Formula  Case  Method  Remark  Result
gaseous TiCl3(NH3)  name: amminetrichlorotitanium  ωB97M-V without VV10//ωB97X-D3(BJ)  -  dipole moment 5.21 D
an isolated pair of neutral H and N atoms  lowest electronic state found, positive if the N end is positive  scalar-relativistic r2SCAN  -  dipole moment at a separation of 0.05 Å -0.07 D; dipole moment at a separation of 0.07 Å -0.14 D; dipole moment at a separation of 0.1 Å -0.31 D; dipole moment at a separation of 0.125 Å -0.46 D; dipole moment at a separation of 0.15 Å -0.62 D; dipole moment at a separation of 0.2 Å -0.91 D
gaseous Co(CO)2(NO)(NH3)  name: amminedicarbonyl(nitrosyl)cobalt  ωB97M-V without VV10//ωB97X-D3(BJ)  spin-contaminated  dipole moment 5.41 D
gaseous VBr  -  PBE0-D3(BJ)  -  dipole moment 4.63 D; energy of the highest-lying occupied molecular orbital -5.65 eV; computed HOMO-LUMO energy gap 3.22 eV; E_ZPE 1.8 kJ/mol; molar entropy under standard conditions of pressure, 298 K 266 J/(mol K); strongest infrared absorption peak, harmonic wavenumber 305 cm^-1
gaseous Ta(NtBu)H(NMe2)2  -  PBE0-D3(BJ)  -  dipole moment 2.67 D; energy of the highest-lying occupied molecular orbital -6.44 eV; computed HOMO-LUMO energy gap 6.09 eV; E_ZPE 778.5 kJ/mol; molar entropy under standard conditions of pressure, 298 K 573 J/(mol K); strongest infrared absorption peak, harmonic wavenumber 2989 cm^-1
gaseous ZnMe(NHMe)  name: methyl(methylamido)zinc  ωB97M-V without VV10//ωB97X-D3(BJ)  -  dipole moment 0.21 D
gaseous AlCl3(AsH3)  name: (arsine)trichloroaluminium  ωB97M-V without VV10//ωB97X-D3(BJ)  -  dipole moment 5.25 D
gaseous MoBr(CO)2  name: bromodicarbonylmolybdenum  ωB97M-V without VV10//ωB97X-D3(BJ)  a ground state's spin is unsure  dipole moment 1.86 D
gaseous SbEt  name: ethylantimony  ωB97M-V without VV10//ωB97X-D3(BJ)  -  dipole moment 0.93 D
Sc–Mo pair (neutral atoms, isolated)  lowest-lying state found, taken as positive with the positive pole at Mo  scalar-relativistic r2SCAN  -  dipole moment at a separation of 2 Å -1.88 D
gaseous MoHF5  -  PBE0-D3(BJ)  -  dipole moment 0.80 D; energy of the highest-lying occupied molecular orbital -10.34 eV; computed HOMO-LUMO energy gap 5.38 eV; E_ZPE 54.5 kJ/mol; molar entropy under standard conditions of pressure, 298 K 351 J/(mol K); strongest infrared absorption peak, harmonic wavenumber 722 cm^-1
O–Sn pair (neutral atoms, isolated)  lowest-lying state found, taken as positive with the positive pole at Sn  scalar-relativistic r2SCAN  -  dipole moment at a separation of 1.1 Å -1.62 D; dipole moment at a separation of 1.2 Å -0.20 D; dipole moment at a separation of 1.3 Å 0.82 D; dipole moment at a separation of 1.4 Å 1.63 D; dipole moment at a separation of 1.5 Å 2.30 D; dipole moment at a separation of 1.6 Å 2.89 D
Ca–Sr pair (neutral atoms, isolated)  lowest-lying state found, taken as positive with the positive pole at Sr  scalar-relativistic r2SCAN  -  dipole moment at a separation of 1.2 Å -0.11 D; dipole moment at a separation of 1.3 Å 0.14 D; dipole moment at a separation of 1.4 Å 0.20 D; dipole moment at a separation of 1.5 Å -0.15 D; dipole moment at a separation of 1.6 Å -0.31 D; dipole moment at a separation of 1.8 Å -0.25 D
gaseous CuCl(PEt3)  -  PBE0-D3(BJ)  -  dipole moment 8.89 D; energy of the highest-lying occupied molecular orbital -6.71 eV; computed HOMO-LUMO energy gap 6.20 eV; E_ZPE 530.7 kJ/mol; molar entropy under standard conditions of pressure, 298 K 492 J/(mol K); strongest infrared absorption peak, harmonic wavenumber 3132 cm^-1
gaseous ReI6  -  PBE0-D3(BJ)  a species has a lower, rearranged form  dipole moment 0.63 D; energy of the highest-lying occupied molecular orbital -7.05 eV; computed HOMO-LUMO energy gap 1.70 eV; E_ZPE 8.5 kJ/mol; molar entropy under standard conditions of pressure, 298 K 541 J/(mol K); strongest infrared absorption peak, harmonic wavenumber 179 cm^-1
gaseous Co(CO)2(NO)  -  ωB97X-D3(BJ)  spin-contaminated  dipole moment 2.13 D